DFT results

am-InGaZnO4, In atom (bonded to 5 O; 2.61 Å from the defect) at interstitial H (charge +1; as a hydroxyl; nearest metals Zn at 2.2 Å, Ga at 2.3 Å, In at 2.4 Å, In at 2.6 Å and Zn at 2.7 Å) by r2SCAN (remark: such values missed their lab check, which had only other elements; a learned potential made the glass) -> ¹¹⁵In NQCC (C_Q) 171 MHz, quadrupole asymmetry parameter η 0.57
amorphous indium zinc oxide with an atomic In:Zn ratio of 1:1, In atom (bonded to 6 O; 3.43 Å from the defect) at an O vacancy (charge 0; the missing O was bonded to 2 In and 2 Zn; nearest metals Zn at 1.6 Å, In at 2.0 Å, Zn at 2.1 Å, In at 2.3 Å and Zn at 3.4 Å) by HSE06 on r2SCAN geometries (remark: such values missed their lab check, which had only other elements; a learned potential made the glass; it may ionize in a larger cell) -> ¹¹⁵In NQCC (C_Q) 202 MHz
a-In–Ga–Zn–O with cation ratio In:Ga:Zn = 5:1:6, In atom (bonded to 4 O; to 5 O without the defect; 2.25 Å from the defect) at an O vacancy (charge +2; the missing O was bonded to 4 In; nearest metals In at 1.7 Å, In at 2.1 Å, In at 2.3 Å, In at 2.5 Å and Zn at 3.2 Å) by HSE06 on r2SCAN geometries (remark: such values missed their lab check, which had only other elements; a learned potential made the glass; includes a lasting rearrangement of the glass) -> ¹¹⁵In NQCC (C_Q) 282 MHz
amorphous indium gallium oxide with an atomic In:Ga ratio of 1:1, In atom (bonded to 5 O at 2.04 to 2.23 Å), quenched structure 1, no defects by LAK on r2SCAN geometries (remark: such values missed their lab check, which had only other elements; a learned potential made the glass) -> ¹¹⁵In NQCC (C_Q) 180 MHz
a-In–Ga–Zn–O with cation ratio In:Ga:Zn = 3:1:1, In atom (bonded to 5 O; 3.48 Å from the defect) at an O vacancy holding two H (charge 0; as two H on metals; the missing O was bonded to 1 In and 3 Zn; nearest metals Zn at 1.9 Å, Zn at 2.1 Å, In at 2.1 Å, Zn at 2.8 Å and Zn at 3.3 Å) by LAK on r2SCAN geometries (remark: such values missed their lab check, which had only other elements; a learned potential made the glass) -> ¹¹⁵In NQCC (C_Q) 216 MHz
amorphous In-Ga-Zn oxide (In:Ga:Zn = 1:3:2), In atom (bonded to 6 O at 2.10 to 2.34 Å), defect-free, quenched sample 3 by r2SCAN (remark: such values missed their lab check, which had only other elements; a learned potential made the glass) -> ¹¹⁵In NQCC (C_Q) 261 MHz, quadrupole asymmetry parameter η 0.62
a-In–Ga–Zn–O with cation ratio In:Ga:Zn = 1:1:2, In atom (bonded to 6 O at 2.15 to 2.54 Å), quenched structure 6, no defects by r2SCAN (remark: such values missed their lab check, which had only other elements; a learned potential made the glass) -> ¹¹⁵In NQCC (C_Q) 192 MHz, quadrupole asymmetry parameter η 0.34
a-In–Ga–Zn–O with cation ratio In:Ga:Zn = 3:1:2, In atom (bonded to 5 O; 3.59 Å from the defect) at interstitial H (charge -1; as H on metal; nearest metals In at 1.7 Å, Zn at 2.4 Å, Zn at 2.4 Å, Zn at 2.5 Å and In at 2.8 Å) by LAK on r2SCAN geometries (remark: such values missed their lab check, which had only other elements; a learned potential made the glass; usually not the lowest form at this charge) -> ¹¹⁵In NQCC (C_Q) -246 MHz
amorphous In2O3, In atom (bonded to 5 O; 3.94 Å from the defect) at an O vacancy (charge +2; the missing O was bonded to 3 In; nearest metals In at 2.5 Å, In at 2.9 Å, In at 3.2 Å, In at 3.6 Å and In at 3.8 Å) by LAK on r2SCAN geometries (remark: such values missed their lab check, which had only other elements; a learned potential made the glass; includes a lasting rearrangement of the glass) -> ¹¹⁵In NQCC (C_Q) 283 MHz
a-In–Ga–Zn–O with cation ratio In:Ga:Zn = 2:1:2, In atom (bonded to 5 O; 3.26 Å from the defect) at an O vacancy (charge +2; the missing O was bonded to 3 In; nearest metals In at 2.5 Å, In at 2.5 Å, In at 2.5 Å, In at 3.3 Å and Zn at 3.4 Å) by HSE06 on r2SCAN geometries (remark: such values missed their lab check, which had only other elements; a learned potential made the glass; includes a lasting rearrangement of the glass) -> ¹¹⁵In NQCC (C_Q) 270 MHz
amorphous In-Ga-Zn oxide (In:Ga:Zn = 4:2:3), In atom (with a share of the trapped electrons; neighbours O at 2.17, 2.21 and 2.27 Å; nearest metal In at 2.89 Å; 3.73 Å from the defect) at interstitial H (charge -1; as a hydroxyl; nearest metals Zn at 2.4 Å, Zn at 2.4 Å, Ga at 2.5 Å, Zn at 2.6 Å and Ga at 2.8 Å) by LAK on r2SCAN geometries (remark: such values missed their lab check, which had only other elements; a learned potential made the glass; it may ionize in a larger cell; metals trap two of the electrons, and in HSE06 such forms are almost never as stable as charge +1) -> ¹¹⁵In NQCC (C_Q) 310 MHz, quadrupole asymmetry parameter η 0.63
a-In–Ga–Zn–O with cation ratio In:Ga:Zn = 10:1:1, In atom (bonded to 5 O; 3.19 Å from the defect) at interstitial H (charge +1; as a hydroxyl; nearest metals Zn at 2.2 Å, In at 2.6 Å, In at 2.7 Å, In at 2.8 Å and In at 2.9 Å) by r2SCAN (remark: such values missed their lab check, which had only other elements; a learned potential made the glass) -> ¹¹⁵In NQCC (C_Q) -323 MHz, quadrupole asymmetry parameter η 0.09
a-In–Ga–Zn–O with cation ratio In:Ga:Zn = 2:3:1, In atom (bonded to 6 O at 2.07 to 2.53 Å), quenched structure 1, no defects by r2SCAN (remark: such values missed their lab check, which had only other elements; a learned potential made the glass) -> ¹¹⁵In NQCC (C_Q) -184 MHz, quadrupole asymmetry parameter η 0.55
amorphous indium gallium oxide with an atomic In:Ga ratio of 3:1, In atom (bonded to 5 O; 3.53 Å from the defect) at interstitial H (charge +1; as a hydroxyl; nearest metals In at 2.8 Å, Ga at 2.9 Å, In at 2.9 Å, In at 3.1 Å and In at 3.1 Å) by HSE06 on r2SCAN geometries (remark: such values missed their lab check, which had only other elements; a learned potential made the glass; includes a lasting rearrangement of the glass) -> ¹¹⁵In NQCC (C_Q) 104 MHz
a-In–Ga–Zn–O with cation ratio In:Ga:Zn = 2:1:1, In atom (bonded to 5 O; to 6 O without the defect; 2.52 Å from the defect) at an O vacancy (charge +2; the missing O was bonded to 4 In; nearest metals In at 2.1 Å, In at 2.5 Å, In at 2.6 Å, In at 2.7 Å and Zn at 3.6 Å) by HSE06 on r2SCAN geometries (remark: such values missed their lab check, which had only other elements; a learned potential made the glass) -> ¹¹⁵In NQCC (C_Q) 339 MHz